Computed values

wz-Al$_{0.75}$Sc$_{0.25}$N:Zn,Zr with 4.17% Zn and 4.17% Zr as percentages of all cation sites, fully relaxed, single Al$_{32}$Sc$_{12}$Zr$_2$Zn$_2$N$_{48}$ SQS by r²SCAN+rVV10 → mean Bader charge of Zn 1.07 e
zinc blende Zn$_{0.67}$Mg$_{0.33}$O doped with 16.7% Sr on the cation sites, fully relaxed, single Zn$_{24}$Mg$_{16}$Sr$_8$O$_{48}$ SQS by r²SCAN+rVV10 → mean Bader charge of Zn 1.25 e, mean Bader charge of Mg 1.73 e, mean Bader charge of Sr 1.53 e, mean Bader charge of O -1.46 e